Computed values

B3 aluminum antimonide, biaxial ε∥ = +1.5%, (110) plane / DFT (r2SCAN) / static dielectric constant 12; vs observed: unstrained AlSb (F-43m): static permittivity = 11 (300 K)
K2MgH3F in Immm, at 1.5 GPa / DFT (r2SCAN) / static dielectric constant 6
Ba₂ZnF₆ in P3̄m1 / DFT (r2SCAN) / static dielectric constant 13
InGaSb₂O₈ in P1̄ / r²SCAN+D3(BJ) / static dielectric constant 12
Ga₂Si₂S₃O₃ in P1 / DFT (PBEsol) / static dielectric constant 12
BeZn₂S₃ in Imm2 / DFT (r2SCAN) / static dielectric constant 8
CsRbZnSe in F4̄3m / r²SCAN+D3(BJ)-ATM / static dielectric constant 18
BaZnCO₃F₂ in P6₃/m / r²SCAN+D4 / static dielectric constant 10